Calculated properties

Compound; Symmetry; System; Theory; Remark; Result
CdAl₂S₃Se; P1; neutral antisite Cd on the Al sublattice (site 1 of 2), 35-atom supercell; PBEsol; -; "net spin magnetization integrated over the cell 1 μB; largest single-site spin moment (m_max) 0.129 μB"
SrTiP₂O₈; C2/c; Cl on the O site (site 4 of 4), x_Cl = 6.25%; PBEsol; -; "net spin magnetization integrated over the cell 1 μB; largest single-site spin moment (m_max) 0.446 μB"
KTl; Cmce; neutral K vacancy (next to 6 K and 4 Tl), 24-atom supercell; AM05; doubtful; "net spin magnetization integrated over the cell 0.330 μB; largest single-site spin moment (m_max) 0.012 μB"
Mg3Cd4S6Se; Cm; Bi substituting for S (site 2 of 6), 1 in 12; HLE17; -; "net spin magnetization integrated over the cell 1.004 μB; largest single-site spin moment (m_max) 0.396 μB"
TaNb₄V₂N₇; P6̄m2; C on the N site (site 2 of 4), x_C = 3.57%; PBEsol; doubtful; "net spin magnetization integrated over the cell 0.327 μB; largest single-site spin moment (m_max) 0.022 μB"
Cu2MnSiS4; I-42m; neutral Mn vacancy, 32-atom cell; PBEsol; -; "net spin magnetization integrated over the cell 13 μB; largest single-site spin moment (m_max) 4.004 μB"
chromium oxide trifluoride (CrOF₃); P4₁; vanadium on the Cr site, 1/8 substitution; r2SCAN; -; "net spin magnetization integrated over the cell 7 μB; largest single-site spin moment (m_max) 0.928 μB"
AlB₃N₄; P4̄3m; neutral B vacancy, 32-atom supercell; PBEsol; -; "net spin magnetization integrated over the cell 0.914 μB; largest single-site spin moment (m_max) 0.139 μB"
GaAlNSb; Cc; neutral Sb vacancy, 40-atom supercell; PBEsol; doubtful; "net spin magnetization integrated over the cell 0.401 μB; largest single-site spin moment (m_max) 0.037 μB"
Mn₂NiO₈; -; Ru on the Mn site in a sheet, 1/6 substitution; GAM; -; "net spin magnetization integrated over the cell 5 μB; largest single-site spin moment (m_max) 1.288 μB"
wolframite-type magnesium tungstate; P2/c; Rh on the Mg site, 1/4 substitution; PBE0; -; net spin magnetization integrated over the cell 1 μB
strontium orthostannate (Sr₂SnO₄); P4₂/ncm; W on the Sn site, 1/4 substitution; LDA; doubtful: the moment doesn't fit the electron count, so bands are partly filled on this k-mesh; "net spin magnetization integrated over the cell 1.887 μB; largest single-site spin moment (m_max) 1.229 μB"